First-principles data

PdNi (P-3m1), -2% biaxial strain in the (0001) plane; MACE-MPA-0 (machine-learned potential); E_strained − E_unstrained 11.86 meV/atom; average in-plane normal stress (+ tensile, − compressive) -7.548 GPa
Li2TaNbO6 (R3), -4.5% uniaxial strain along [11-20]; DFT (PBEsol); E_strained − E_unstrained 13.25 meV/atom; uniaxial tensile stress (negative in compression) -8.533 GPa
Al1 N3 Sc1 Y1 (C2/m, no. 12), uniaxially strained by +2.4% along [001]; MACE-MPA-0 (machine-learned potential); E_strained − E_unstrained 3.314 meV/atom; uniaxial tensile stress (negative in compression) 3.447 GPa
Mo3 Nb1 S8 (Imm2, no. 44), +1% equibiaxial strain in (001), other strain components zero; PBE+D3(BJ); E_strained − E_unstrained 1.314 meV/atom; average in-plane normal stress (+ tensile, − compressive) 1.458 GPa